{"formula": "CaBiSbO6", "sg": "P-31c", "case": "p-type transport", "xc": "r2SCAN+SOC", "Seebeck coefficient at 300 K (doping 1e+18 per cm³) [μV/K]": 738, "Seebeck coefficient at 300 K (doping 1e+19 per cm³) [μV/K]": 540, "Seebeck coefficient at 300 K (doping 1e+20 per cm³) [μV/K]": 343, "Seebeck coefficient at 300 K (doping 1e+21 per cm³) [μV/K]": 160}
{"formula": "potassium pentafluoroaluminate (K2AlF5)", "sg": "P4/mmm", "case": "p-type transport", "xc": "HSE06+SOC", "remark": "The holes are so heavy that they may hop rather than move in bands, which the calculation assumes", "Seebeck coefficient at 300 K (doping 1e+18 per cm³) [μV/K]": 762, "Seebeck coefficient at 300 K (doping 1e+19 per cm³) [μV/K]": 564, "Seebeck coefficient at 300 K (doping 1e+20 per cm³) [μV/K]": 366, "Seebeck coefficient at 300 K (doping 1e+21 per cm³) [μV/K]": 176}
{"formula": "tungsten(VI) oxide (WO3)", "sg": "P-421m", "case": "p-type transport", "xc": "r2SCAN+SOC", "Seebeck coefficient at 300 K (doping 1e+18 per cm³) [μV/K]": 666, "Seebeck coefficient at 300 K (doping 1e+19 per cm³) [μV/K]": 468, "Seebeck coefficient at 300 K (doping 1e+20 per cm³) [μV/K]": 270, "Seebeck coefficient at 300 K (doping 1e+21 per cm³) [μV/K]": 83}
{"formula": "CsSmS2", "sg": "P63/mmc", "case": "electrons in the conduction band", "xc": "r2SCAN+SOC", "Seebeck coefficient at 300 K (doping 1e+18 per cm³) [μV/K]": -522, "Seebeck coefficient at 300 K (doping 1e+19 per cm³) [μV/K]": -325, "Seebeck coefficient at 300 K (doping 1e+20 per cm³) [μV/K]": -146, "Seebeck coefficient at 300 K (doping 1e+21 per cm³) [μV/K]": -35}
{"formula": "BaAgScF6", "sg": "P-31c", "case": "electrons in the conduction band", "xc": "HSE06+SOC", "Seebeck coefficient at 300 K (doping 1e+18 per cm³) [μV/K]": -435, "Seebeck coefficient at 300 K (doping 1e+19 per cm³) [μV/K]": -242, "Seebeck coefficient at 300 K (doping 1e+20 per cm³) [μV/K]": -84}
{"formula": "AgCd2GaS4", "sg": "Pmn21", "case": "p-type transport", "xc": "r2SCAN+SOC", "Seebeck coefficient at 300 K (doping 1e+18 per cm³) [μV/K]": 540, "Seebeck coefficient at 300 K (doping 1e+19 per cm³) [μV/K]": 344, "Seebeck coefficient at 300 K (doping 1e+20 per cm³) [μV/K]": 171, "Seebeck coefficient at 300 K (doping 1e+21 per cm³) [μV/K]": 71}
{"formula": "C6H10CdCl4N2", "sg": "P21/c", "case": "electrons in the conduction band", "xc": "HSE06+SOC", "Seebeck coefficient at 300 K (doping 1e+18 per cm³) [μV/K]": -506, "Seebeck coefficient at 300 K (doping 1e+19 per cm³) [μV/K]": -310, "Seebeck coefficient at 300 K (doping 1e+20 per cm³) [μV/K]": -134, "Seebeck coefficient at 300 K (doping 1e+21 per cm³) [μV/K]": -3}
{"formula": "erbium disilicate (Er2Si2O7)", "sg": "C2/m", "case": "p-type transport", "xc": "HSE06", "Seebeck coefficient at 300 K (doping 1e+18 per cm³) [μV/K]": 687, "Seebeck coefficient at 300 K (doping 1e+19 per cm³) [μV/K]": 489, "Seebeck coefficient at 300 K (doping 1e+20 per cm³) [μV/K]": 295, "Seebeck coefficient at 300 K (doping 1e+21 per cm³) [μV/K]": 126}
{"formula": "RhSbAs", "sg": "P21/c", "case": "electrons", "xc": "r2SCAN+SOC", "remark": "The undoped crystal's own electrons and holes change the coefficient by 10 μV/K or more up to 10¹⁹ per cm³ at 600 K and up to 10²⁰ at 900 K, and the second set's often at heavier doping and lower temperature too. Those values, of which some even have their sign reversed, hang on the gap, and on giving electrons and holes the same relaxation time. r2SCAN usually makes a gap too narrow. HSE06 gives these bands a gap of 0.59 eV", "Seebeck coefficient at 300 K (doping 1e+18 per cm³) [μV/K]": -474, "Seebeck coefficient at 300 K (doping 1e+19 per cm³) [μV/K]": -285, "Seebeck coefficient at 300 K (doping 1e+20 per cm³) [μV/K]": -138, "Seebeck coefficient at 300 K (doping 1e+21 per cm³) [μV/K]": -67}
{"formula": "Sr6Cu(CN2)2N3", "sg": "P21/c", "case": "electrons", "xc": "r2SCAN+SOC", "Seebeck coefficient at 300 K (doping 1e+18 per cm³) [μV/K]": -532, "Seebeck coefficient at 300 K (doping 1e+19 per cm³) [μV/K]": -338, "Seebeck coefficient at 300 K (doping 1e+20 per cm³) [μV/K]": -167, "Seebeck coefficient at 300 K (doping 1e+21 per cm³) [μV/K]": -49}
{"formula": "Ba2S3", "sg": "I41md", "case": "electrons in the conduction band", "xc": "HSE06+SOC", "Seebeck coefficient at 300 K (doping 1e+18 per cm³) [μV/K]": -672, "Seebeck coefficient at 300 K (doping 1e+19 per cm³) [μV/K]": -474, "Seebeck coefficient at 300 K (doping 1e+20 per cm³) [μV/K]": -280, "Seebeck coefficient at 300 K (doping 1e+21 per cm³) [μV/K]": -102}
{"formula": "Hf2ZrN4", "sg": "Cmcm", "case": "electrons", "xc": "HSE06+SOC", "Seebeck coefficient at 300 K (doping 1e+18 per cm³) [μV/K]": -453, "Seebeck coefficient at 300 K (doping 1e+19 per cm³) [μV/K]": -260, "Seebeck coefficient at 300 K (doping 1e+20 per cm³) [μV/K]": -95, "Seebeck coefficient at 300 K (doping 1e+21 per cm³) [μV/K]": -20}
{"formula": "AgIn5Te8", "sg": "P-42m", "case": "electrons in the conduction band", "xc": "r2SCAN+SOC", "remark": "The undoped crystal's own electrons and holes change the coefficient by 10 μV/K or more up to 10¹⁸ per cm³ at 900 K, and the second set's often at heavier doping and lower temperature too. Those values hang on the gap, and on giving electrons and holes the same relaxation time. r2SCAN usually makes a gap too narrow. HSE06 gives these bands a gap of 0.90 eV", "Seebeck coefficient at 300 K (doping 1e+18 per cm³) [μV/K]": -235, "Seebeck coefficient at 300 K (doping 1e+19 per cm³) [μV/K]": -116, "Seebeck coefficient at 300 K (doping 1e+20 per cm³) [μV/K]": -65}
{"formula": "La3SbO7", "sg": "Cmcm", "case": "electrons in the conduction band", "xc": "HSE06+SOC", "Seebeck coefficient at 300 K (doping 1e+18 per cm³) [μV/K]": -422, "Seebeck coefficient at 300 K (doping 1e+19 per cm³) [μV/K]": -230, "Seebeck coefficient at 300 K (doping 1e+20 per cm³) [μV/K]": -78}
{"formula": "GeOSe", "sg": "P21/c", "case": "electrons in the conduction band", "xc": "r2SCAN+SOC", "Seebeck coefficient at 300 K (doping 1e+18 per cm³) [μV/K]": -409, "Seebeck coefficient at 300 K (doping 1e+19 per cm³) [μV/K]": -223, "Seebeck coefficient at 300 K (doping 1e+20 per cm³) [μV/K]": -89, "Seebeck coefficient at 300 K (doping 1e+21 per cm³) [μV/K]": -22}
{"formula": "Y3BiO7", "sg": "P-1", "case": "p-type transport", "xc": "r2SCAN+SOC", "Seebeck coefficient at 300 K (doping 1e+18 per cm³) [μV/K]": 682, "Seebeck coefficient at 300 K (doping 1e+19 per cm³) [μV/K]": 484, "Seebeck coefficient at 300 K (doping 1e+20 per cm³) [μV/K]": 289, "Seebeck coefficient at 300 K (doping 1e+21 per cm³) [μV/K]": 117}